Calculated properties

C2 Ti1 V1(10$\bar{1}$4) surface in #166 by r²SCAN+rVV10 -> surface energy γ 1.83 J m⁻²
B31 C1 N31 Ti1(01$\bar{1}$2) surface in #160 by r²SCAN -> surface energy γ 2.44 J m⁻²
Cu1 O2 Sr1(010) surface in #63 by r²SCAN+U+rVV10 -> surface energy γ 0.87 J m⁻²
Ac2 O3(01$\bar{1}$2) surface in #164 by r²SCAN+rVV10 -> surface energy γ 1.01 J m⁻²
C1 Zr3(01$\bar{1}$1) surface in #164 by r²SCAN+rVV10 -> surface energy γ 2.06 J m⁻²
Sm4Re3Al5 in Amm2, (011) surface by r²SCAN -> surface energy γ 1.35 J m⁻²
Co2 Ge1 Si1(011) surface in #4, no spin by r²SCAN -> surface energy γ 1.65 J m⁻²
As3 Ca2 Sr3(20$\bar{2}$1) surface in #193 by r²SCAN+rVV10 -> surface energy γ 0.79 J m⁻²
O11 Zr6(103) surface in #25 by r²SCAN (remark: may be polar) -> surface energy γ 1.20 J m⁻²
silica sodalite (SiO$_2$), (111) facet by r²SCAN (remark: may be polar) -> surface energy γ 2.24 J m⁻²; vs observed: SiO2 (phase not stated): mean surface energy 0.3 J/m²
Ba1 Bi1 O6 Rb1 Te1(100) surface in #216 by r²SCAN+rVV10 (remark: may be polar) -> surface energy γ 1.06 J m⁻²
Cs8 F21 H3 K4 La4(021) surface in #2 by r²SCAN -> surface energy γ 0.27 J m⁻²
Ti2GeSe in Pmma, (001) surface by r²SCAN+rVV10 -> surface energy γ 1.37 J m⁻²
Mg3 Pd13 Si2(113) surface in #123 by r²SCAN -> surface energy γ 1.53 J m⁻²
KMo2O5 in P-1, (001) surface by r²SCAN -> surface energy γ 0.20 J m⁻²
δ′-Ti$_2$N(101) surface by r²SCAN -> surface energy γ 2.62 J m⁻²
Ag2 Sb1 Y4(312) surface in #122 by r²SCAN+rVV10 -> surface energy γ 1.16 J m⁻²
BeRh2O4 in Pnma, (102) surface by r²SCAN -> surface energy γ 1.70 J m⁻²
Al1 Ga2 N3(101) surface in #115 by r²SCAN (remark: may be polar) -> surface energy γ 2.46 J m⁻²
La4 S3 Te3(111) surface in #26 by r²SCAN+rVV10 -> surface energy γ 0.76 J m⁻²
Ga1 O12 Ti3 Tl9(101) surface in #1 by r²SCAN -> surface energy γ 0.15 J m⁻²
Mg4ZrN4 in P-1, (110) surface by r²SCAN (remark: may be polar) -> surface energy γ 1.50 J m⁻²
S1 Se1 Zn2(01$\bar{1}$8) surface in #160 by r²SCAN -> surface energy γ 0.47 J m⁻²
Ba1 K1 O6 Pd1 Ta1(211) surface in #216 by r²SCAN+rVV10 (remark: may be polar) -> surface energy γ 1.63 J m⁻²